## a-In-Ga-O (cation ratio In:Ga = 1:2), Ga atom (bonded to 5 O at 1.86 to 2.14 Å), defect-free, melt-quenched sample 5
r2SCAN with semicore states results
remark: such values missed their lab check; a learned potential made the glass; the sign means little, as η is near 1
⁷¹Ga NMR quadrupolar coupling parameter C_Q: 21.7 MHz

## a-Ga-Zn-O (cation ratio Ga:Zn = 5:1), Ga atom (bonded to 4 O; 3.66 Å from the defect) at an O vacancy holding one H (charge +1; as H on metal; the missing O was bonded to 3 Ga; nearest metals Ga at 1.8 Å, Ga at 2.1 Å, Ga at 2.9 Å, Ga at 3.1 Å and Ga at 3.7 Å)
HSE06 on r2SCAN geometries results
remark: such values missed their lab check; a learned potential made the glass; includes a lasting rearrangement of the glass
⁷¹Ga NMR quadrupolar coupling parameter C_Q: 8.1 MHz

## a-Ga-Zn-O (cation ratio Ga:Zn = 2:1), Ga atom (bonded to 4 O; 3.74 Å from the defect) at an O vacancy with one H 2.8 Å away (charge -1; as H on metal; the missing O was bonded to 2 Ga and 1 Zn; the metals nearest to the vacant site are Ga at 1.5 Å, Ga at 1.5 Å, Zn at 2.6 Å, Ga at 3.5 Å and Zn at 3.5 Å)
r2SCAN results
remark: such values missed their lab check; a learned potential made the glass; metals trap two of the electrons
⁷¹Ga NMR quadrupolar coupling parameter C_Q: 12.7 MHz
electric field gradient asymmetry parameter: 0.80

## Ga2O3 with an amorphous structure, Ga atom (bonded to 4 O; 3.49 Å from the defect) at an O vacancy holding two H (charge 0; as two H on metals; the missing O was bonded to 3 Ga; nearest metals Ga at 1.6 Å, Ga at 2.0 Å, Ga at 2.1 Å, Ga at 3.0 Å and Ga at 3.6 Å)
LAK on r2SCAN geometries results
remark: such values missed their lab check; a learned potential made the glass
⁷¹Ga NMR quadrupolar coupling parameter C_Q: 9.4 MHz

## a-In-Ga-O (cation ratio In:Ga = 1:5), Ga atom (bonded to 5 O; to 4 O without the defect; 3.31 Å from the defect) at interstitial H (charge -1; as H on metal; nearest metals Ga at 1.5 Å, Ga at 2.2 Å, Ga at 2.6 Å, Ga at 3.2 Å and Ga at 3.3 Å)
LAK on r2SCAN geometries results
remark: such values missed their lab check; a learned potential made the glass; usually not the lowest form at this charge
⁷¹Ga NMR quadrupolar coupling parameter C_Q: -18.3 MHz

## amorphous In-Ga-Zn oxide (In:Ga:Zn = 1:4:1), Ga atom (bonded to 4 O and 1 H; to 5 O without the defect; 2.11 Å from the defect) at an O vacancy holding one H (charge +1; as H on metal; the missing O was bonded to 2 Ga and 1 Zn; nearest metals Ga at 1.7 Å, Ga at 2.2 Å, Zn at 2.7 Å, Ga at 2.9 Å and Ga at 3.5 Å)
LAK on r2SCAN geometries results
remark: such values missed their lab check; a learned potential made the glass
⁷¹Ga NMR quadrupolar coupling parameter C_Q: -34.7 MHz